Calculated properties

Q: What does r²SCAN+rVV10 give for a Si dangling bond (backed by three C) near the interface of SiO2 on the polar faces of 4H-SiC (0.8 Å into the 4H-SiC from interface 1, the Si face, (0001), of 4H-SiC against SiO2, total charge 0, reaction: Si• + H2S → Si-SH + H) (remark: one path at one site in one model; more than one step, with one saddle converged; not checked against measurements)?
A: The saddle-point energy relative to the neutral dangling bond and H2S at infinite separation is 1.82 eV.